{"formula": "cubic CaGeO3 perovskite", "xc": "AFQMC", "K_0 [GPa]": 207, "measured": "CaGeO3 (GdFeO3-type perovskite, Pnma): bulk modulus = 194 GPa (isothermal, from high-pressure compression)"}
{"formula": "Zr3Co2Cu3", "sg": "P-62m, no. 189", "xc": "EAM (force field)", "remark": "doubtful: it relaxed to a cell whose proportions differ from the given one's by over 8%", "K_0 [GPa]": 136}
{"formula": "La8Pt2Se2TeS3", "sg": "C2/m, no. 12", "xc": "PET-MAD-S 1.6 (machine-learned potential)", "K_0 [GPa]": 69}
{"formula": "Li4Sn2S5O", "sg": "Cm", "xc": "MACE-MPA-0+D3(BJ) (machine-learned potential)", "K_0 [GPa]": 40}